1. Y4BiAsO4 (Cmmm): HSE12s density of states within about 0.4 eV of the Fermi energy 0.119 states/eV per atom, Hill shear modulus 36.04 GPa, Young's modulus E in the Hill approximation 94.11 GPa, Γ-point frequency of the computational cell's topmost phonon branch 639.7 1/cm, polycrystalline Poisson's ratio ν (Hill average) 0.306, longitudinal wave velocity of the polycrystalline aggregate 4.586 km/s
2. CsZnTlF4 (I4mm): r²SCAN formation energy per atom -2.5 eV atom⁻¹
3. AuSnSb (P3m1): PBEsol θD from the mean sound velocity 157.1 K
4. HgSnZn2Te4 (C2/m): HSE06 lowest optical-branch frequency at the BZ center (negative for an imaginary mode) 11.40 1/cm
5. Ba2Sc2AsP (Imma): HISS average volume per atom 33 Å^3/atom
6. ZrSe2Br2 (C2/m): r2SCAN+D3(BJ) directionally averaged hole effective mass (harmonic mean) 1.672 m_0
7. ordered Mg0.25Cd0.75O (Pmmm): PBEsol average volume per atom 12 Å^3/atom
8. ordered In0.5Al0.5Sn (P4/mmm): HSE06 (remark: doubtful: it relaxed to a cell whose proportions differ from the given one's by over 8%; without LO-TO splitting) highest Γ-point phonon frequency 184 1/cm
9. W3TiN4 (Pm): r2SCAN+SOC average volume per atom 11 Å^3/atom
10. ordered Zr0.5Ti0.5Se2 (P2/m), uniaxial [010] strain of -2%: rVV10 length of lattice vector a 6.136 Å, b-axis length 3.633 Å, unit cell dimension c 6.451 Å, mass per unit volume 5.253 g/cm³, average nearest-neighbour interatomic distance 2.621 Å, d_min(Se–first shell) 2.598 Å
11. CaBi2O4 (R-3m), in the SrBi2O4 lattice: r2SCAN+rVV10 theoretical band-gap energy 2.7 eV
12. HfPbO4 (Pmmm), in the HfSnO4 lattice: r²SCAN average nearest-neighbour interatomic distance 2.050 Å, average distance from the Pb site to its 6 nearest neighbors 2.094 Å
13. PdSiTe (F-43m), in the PdGeTe lattice: PBEsol+SOC density of states within about 0.2 eV of the Fermi energy 0.233 states/eV per atom, average band velocity magnitude at EF 4.953 10⁵ m/s
14. YNiRh (P-6m2): r²SCAN (remark: without LO-TO splitting) highest Γ-point phonon frequency 300 1/cm
15. Sb2Te (P4/nmm): LDA (remark: doubtful: it includes the strain energy of another functional's geometry) formation energy per atom 0.2 eV atom⁻¹
16. TiSn2O6 (P-31m): r²SCAN total (electronic + ionic) dielectric constant 33
17. ZrIrCu (Cmcm), external pressure of 5 GPa: r2SCAN+D3(BJ)-ATM+SOC average volume per atom 16 Å^3/atom
18. LaTi2Al4 (I4/mmm): HISS+SOC theoretical band-gap energy 0.0 eV
19. TiCu2Sb (P4/mmm): MS-B86bl formation energy per atom -0.2 eV atom⁻¹
20. VMoS2Se2 (P-6m2): r2SCAN+rVV10+SOC magnetization M 0.2 μB per atom
21. VRh3 (R-3m): r2SCAN+SOC theoretical band-gap energy 0.0 eV
22. Au2CdSiS4 (Pmn21): PET-MAD-S 1.6 (machine-learned potential) bulk modulus B 27 GPa
23. AlVO4 (F-43m): DD-RSH-CAM theoretical band-gap energy 8.2 eV
24. TiSi2C3 (P3m1): HSE06 theoretical band-gap energy 2.0 eV
25. HfMo4Se10 (P-3m1), in the HfSn4Se10 lattice: TASK density of states within about 0.4 eV of the Fermi energy 0.463 states/eV per atom, spin polarisation of the electronic states near the Fermi level 94.00 %, largest atomic spin magnetic moment 2.292 μ_B
26. Ta5Ru (C2/m): PBEsol bulk modulus B 231 GPa
27. Sr2LaTaO6 (R-3): MACE-MPA-0 (machine-learned potential) Hill shear modulus 51.82 GPa, Young's modulus E in the Hill approximation 135.7 GPa, second-order elastic constant C11 211.3 GPa, second-order elastic constant C12 98.99 GPa, second-order elastic constant C13 67.04 GPa, second-order elastic constant C33 185.3 GPa
28. Ti2WAl3 (R-3m): HSE06 formation energy per atom -0.3 eV atom⁻¹
29. Y3BiO7 (Cmcm): SevenNet-0 (machine-learned potential) Hill shear modulus 65.05 GPa, Young's modulus E in the Hill approximation 169.3 GPa, polycrystalline Poisson's ratio ν (Hill average) 0.302, longitudinal wave velocity of the polycrystalline aggregate 6.083 km/s, S-wave velocity of the polycrystalline material 3.242 km/s, θD from the mean sound velocity 443.9 K
30. Au2CaSiSe2Te2 (C2): LDA (remark: doubtful: it includes the strain energy of another functional's geometry) formation energy per atom -0.5 eV atom⁻¹
31. AgIn2PSe2 (I-4m2): r²SCAN lowest optical-branch frequency at the BZ center (negative for an imaginary mode) 29.94 1/cm
32. Ba4RhAsBr2 (P2/m): PBEsol formation energy per atom -1.3 eV atom⁻¹